DFT results

* CaYZn4 (Immm): r2SCAN bulk modulus 61 GPa
* Rb3As9P2 (No. 60): r²SCAN+rVV10 bulk modulus 13 GPa
* TlSbSe2 (No. 15): r²SCAN+rVV10 bulk modulus 26 GPa
* ordered Cd0.5Zn0.5Br2 (No. 110): r²SCAN+rVV10 bulk modulus 14 GPa